Computed values

We ran r2SCAN on the (10-2) Li5Al10Nb3V2N20 surface (P2_1) (remark: may be polar) and found that its surface energy per unit area is 1.76 J m-2.
When the (111) cesium orthovanadate surface (Pnma) is calculated with r2SCAN, the surface energy per unit area is 0.27 J m-2.
When the (001) ReRuOs surface (P2_1/m) is calculated with r2SCAN, the surface energy per unit area is 3.09 J m-2.
When the (101) surface of Ta3SeS8 (P21/m) is calculated with r²SCAN+rVV10, the surface energy per unit area is 0.29 J m-2.